[DFT-r2SCAN] La4Cu3RuO12 (P-1): highest magnetic moment on any atom = 1.47 Bohr magnetons, μ_0M = 0.14 T, magnitude of the spin polarisation P at the Fermi energy = 45 %
[r2SCAN+rVV10] I2SeSr2 (Pnma): magnetic moment per atom = 0.00 μB/atom
[r2SCAN+U] Co4Li7O11 (P1) (remark: the magnetic order is undecided): magnetic moment per atom = 0.05 μB/atom
[DFT-r2SCAN] BeH5Li3 (I4/mcm): E_f = -0.33 eV/atom